First-principles data

At the BEEF-vdW on rescaled rev-vdW-DF2 geometries level, one Ga solute atom at a substitutional site 3.4 Å under the FM Ni(100) surface (remark: the same calculation in rev-vdW-DF2 missed its lab check on pure metals) shows a ΔE for host + GaH3(g) → host with Ga replacing one Ni + 3/2 H2(g) + Ni(s, ferromagnetic) of -2.32 eV and an E_seg (vs. equivalent site 5.2 Å deep, negative when this site is preferred) of 0.03 eV. According to rev-vdW-DF2, one Ga atom replacing one Si atom 0.4 Å under the Si-terminated (021) face of ZrSi2 (axes c < a < b) (remark: this method missed its lab check on pure metals) has a substitutional impurity formation energy (μ_Ga set by gaseous GaH3 minus 3/2 H2, μ_Si by bulk solid Si) of -1.41 eV and an E_seg (vs. equivalent site 5.3 Å deep, negative when this site is preferred) of -0.17 eV. At the BEEF-vdW on rescaled rev-vdW-DF2 geometries level, Hf in place of one Si atom 2.6 Å below the Si/Ti-terminated Ti5Si3(0001) surface (remark: the same calculation in rev-vdW-DF2 missed its lab check on pure metals) shows a Hf-for-Si substitution energy vs. solid hafnium and silicon of 3.52 eV and an E_seg (vs. equivalent site 5.1 Å deep, negative when this site is preferred) of -0.35 eV. At the RPBE on rescaled rev-vdW-DF2 geometries level, Ru substituted for one Si atom 0.3 Å below the Si-terminated C49-TiSi2(021) surface (axes a < c < b) (remark: the same calculation in rev-vdW-DF2 missed its lab check on pure metals; the real surface would probably be partly covered by its own adatoms) shows a Ru-for-Si substitution energy vs. solid ruthenium and silicon of 0.55 eV and an E_seg (vs. equivalent site 5.1 Å deep, negative when this site is preferred) of -0.15 eV. At the RPBE on rescaled rev-vdW-DF2 geometries level, platinum replacing one silicon atom 2.3 Å beneath the tetragonal MoSi2(110) surface terminated by molybdenum and silicon (remark: the same calculation in rev-vdW-DF2 missed its lab check on pure metals) shows a Pt-for-Si substitution energy vs. solid platinum and silicon of 1.91 eV and an E_seg (vs. equivalent site 4.5 Å deep, negative when this site is preferred) of -0.28 eV. At the r2SCAN+rVV10 on rescaled rev-vdW-DF2 geometries level, Sc in place of one Ru atom 2.1 Å below the Al/Ru-terminated RuAl(110) surface (remark: the same calculation in rev-vdW-DF2 missed its lab check on pure metals; the slab may have a lower magnetic state) shows a Sc-for-Ru substitution energy vs. solid scandium and ruthenium of -0.49 eV and an E_seg (vs. equivalent site 4.2 Å deep, negative when this site is preferred) of -0.87 eV. According to RPBE on rescaled rev-vdW-DF2 geometries, Hf in place of one Ti atom 5.1 Å below the Si/Ti-terminated TiSi(210) surface (axes b < c < a) (remark: the same calculation in rev-vdW-DF2 missed its lab check on pure metals) has a Hf-for-Ti substitution energy vs. solid hafnium and titanium of 0.09 eV. According to RPBE on r2SCAN geometries, Bi on Ta's site in amorphous Ta4N (mean over sites) (remark: not checked against measurements; a learned potential made the glass) has a formation energy of the substitutional atom, bulk Bi and Ta references of 2.10 eV. According to BEEF-vdW on rescaled rev-vdW-DF2 geometries, Rh in place of one Cu atom 3.6 Å below the Cu(100) surface (remark: the same calculation in rev-vdW-DF2 missed its lab check on pure metals) has a Rh-for-Cu substitution energy vs. solid rhodium and copper of -0.07 eV and an E_seg (vs. equivalent site 5.4 Å deep, negative when this site is preferred) of 0.01 eV. At the r2SCAN+rVV10 on rescaled rev-vdW-DF2 geometries level, Pd in place of one Rh atom in the top plane of the Rh(111) surface (remark: the same calculation in rev-vdW-DF2 missed its lab check on pure metals; the slab may have a lower magnetic state) shows a Pd-for-Rh substitution energy vs. solid palladium and rhodium of -0.18 eV and an E_seg (vs. equivalent site 4.3 Å deep, negative when this site is preferred) of -0.50 eV. According to rev-vdW-DF2, substitutional Mo at the Co site 3.8 Å below the Co/Si-terminated CoSi2(110) surface (remark: this method missed its lab check on pure metals; metastable, as the impurity lies lower away from the site) has an E_sub (Mo from Mo(s), Co to FM Co(s)) of 2.21 eV. According to r2SCAN+rVV10 on rescaled rev-vdW-DF2 geometries, one Sc atom replacing one Si atom 3.0 Å under the Si-terminated (111) face of NiSi2 (remark: the same calculation in rev-vdW-DF2 missed its lab check on pure metals) has a Sc-for-Si substitution energy vs. solid scandium and silicon of -0.74 eV and an E_seg (vs. equivalent site 4.6 Å deep, negative when this site is preferred) of -0.33 eV. According to BEEF-vdW on rescaled rev-vdW-DF2 geometries, S substituting for one Al atom in the outermost atomic layer of Al-terminated NiAl(100) (remark: the same calculation in rev-vdW-DF2 missed its lab check on pure metals; the clean slab may be magnetic; metastable, as the impurity lies over 1 eV lower away from the site) has an E_sub (S from H2S(g) − H2(g), Al to Al(s)) of 0.24 eV. According to r2SCAN meta-GGA, amorphous Ta50C25N25 with one Ta atom replaced by B (mean over sites) (remark: not checked against measurements; a learned potential made the glass) has a formation energy of the substitutional atom, bulk B and Ta references of 2.06 eV. According to RPBE on r2SCAN geometries, amorphous Ti38B25N37 with one Ti atom replaced by Na (mean over sites) (remark: not checked against measurements; a learned potential made the glass) has a formation energy of the substitutional atom, bulk Na and Ti references of 2.52 eV. According to BEEF-vdW on rescaled rev-vdW-DF2 geometries, Sn substituted for one N atom 4.3 Å below the TiN(100) surface (remark: the same calculation in rev-vdW-DF2 missed its lab check on pure metals) has a substitution energy (Sn taken from solid α-Sn, N returned to gaseous NH3 minus 3/2 H2) of 10.70 eV.